Calculated properties

RuCp2 adsorbed on bare Si(100), with buckled dimers (p(2×2)), associative (non-dissociative) adsorption at 0.85 nm⁻² / HSE06-D3//r2SCAN+rVV10 (remark: the same calculation in r2SCAN+rVV10 missed its lab check; partly dissociated, with a bond stretched by over 18%) / energy of adsorption, negative when adsorption is favorable: -2.30 eV